Computed values

compound	space group	case	method	result
Nb-V-Au compound Nb₂VAu₂	I4/mmm	-	r2SCAN-L	electronic density of states near the Fermi level (within about 0.2 eV) 0.797 states/eV per atom
Hf-Al compound Hf₂Al	I4/mcm	fixed Hf₂Si cell	r2SCAN+SOC	electronic density of states near the Fermi level (within about 0.2 eV) 0.880 states/eV per atom
Al-Hf-Zn compound AlHfZn	I4mm	fixed MgHfZn cell	HSE	electronic density of states near the Fermi level (within about 0.2 eV) 0.517 states/eV per atom; mean Fermi velocity ⟨vF⟩ 5.446 10⁵ m/s
Hf-Zn-Ga compound Hf₃Zn₂Ga	P3̄m1	-	GGA-PBEsol	electronic density of states near the Fermi level (within about 0.2 eV) 0.669 states/eV per atom; c11 200.1 GPa; c12 107.3 GPa; c13 73.01 GPa; c33 231.4 GPa; c44 19.87 GPa
epsilon-FeSi-type NiSi	-	(001) plane strained biaxially by -1%	GGA-PBEsol	electronic density of states near the Fermi level (within about 0.2 eV) 0.327 states/eV per atom; strain energy 1.422 meV/atom; mean in-plane stress (negative in compression) -1.678 GPa
hafnium titanium selenide (HfTiSe₄)	P2/m	-	GGA-PBEsol	electronic density of states near the Fermi level (within about 0.2 eV) 0.202 states/eV per atom
TiRh2	Cmmm	-	LDA (VWN)	electronic density of states near the Fermi level (within about 0.2 eV) 0.709 states/eV per atom
iridium platinum germanide (IrPtGe)	F4̄3m	-	HSE	electronic density of states near the Fermi level (within about 0.2 eV) 0.255 states/eV per atom; mean Fermi velocity ⟨vF⟩ 12.07 10⁵ m/s